formula & symmetry & theory & VB1–VB2 splitting in the spin channel of the VBM [eV] \\
\hline
Na3USn2Se6 & C2/m, monoclinic & r2SCAN+rVV10 & 0.01 \\
Cs2RbUSe4 & P2/m, monoclinic & r2SCAN+rVV10 & 0.18 \\
Cs3VF6 & P2_1/c, monoclinic & r2SCAN+U & 0.00 \\
NaCrVO5 & C2/c, monoclinic & r2SCAN+U & 0.00 \\
FrFeF6 & R-3m, rhombohedral & r2SCAN+U & 0.01 \\
BiMnSbO6 & P-31c, trigonal & r2SCAN+U & 0.29 \\
Li2AgPtF8 & Cmmm, orthorhombic & r2SCAN meta-GGA & 0.22 \\
UCmO4 & R-3m, rhombohedral & r2SCAN+U & 0.56 \\
Bi5Fe2O12 & C2/m, monoclinic & r2SCAN+U & 0.00 \\
CsAcMo2O7 & P4/mmm, tetragonal & r2SCAN+U & 0.00 \\
silver(III) fluoride & Im-3, cubic & r2SCAN meta-GGA & 0.00 \\
RbMnRu2O8 & P-1, triclinic & r2SCAN meta-GGA & 0.10 \\
Lu6IrO12 & R-3 & r2SCAN meta-GGA & 0.00 \\
MnInF3 & P-1, triclinic & r2SCAN+U+rVV10 & 0.15 \\
NaMn(SO4)2 & C2/m, monoclinic & r2SCAN+U & 0.31 \\
Li3Co(BO3)2 & P-1, triclinic & r2SCAN+U & 0.00 \\
cesium hexafluoroosmate(IV) & I4/mmm, tetragonal & r2SCAN meta-GGA & 0.62 \\
Na2LiTiF6 & P2_1/c, monoclinic & r2SCAN+U & 0.00 \\
CaMg14CoO16 & Pmmm, orthorhombic & r2SCAN+U & 0.05 \\
KOsOF4 & C2/m, monoclinic & r2SCAN meta-GGA & 0.03 \\
lead manganite & C2/c, monoclinic & r2SCAN+U & 0.00 \\
Li5MoBr8 & Cmmm & r2SCAN+U & 0.03 \\
CaAcPuO6 & P-31c, trigonal & r2SCAN meta-GGA & 0.19 \\
Sr2MnHfO6 & P4/mmm, tetragonal & r2SCAN+U & 0.01 \\
Sr2Ru3O8 & C2/m & r2SCAN meta-GGA & 0.00 \\
In3CrF6 & Fm-3m, cubic & r2SCAN+U & 0.00 \\
MgMnO(PO4) & Cc, monoclinic & r2SCAN+U & 0.23 \\
RbTl2Br4 & P2/m, monoclinic & r2SCAN+rVV10 & 0.66 \\
KCr3O8 & C2/m, monoclinic & r2SCAN+U & 0.05 \\
TlCdCrF6 & Imma, orthorhombic & r2SCAN+U & 0.27 \\
Cs2MnTiS4 & Fddd, orthorhombic & r2SCAN+rVV10 & 0.11 \\
CsInVBr6 & P312 & r2SCAN+U+rVV10 & 0.02 \\